Simulation summary

According to r2SCAN meta-GGA, Zr4C2N (space group Cmmm, No. 65) has an average distance d_avg from C to the 6 nearest atoms of 2.338 angstrom.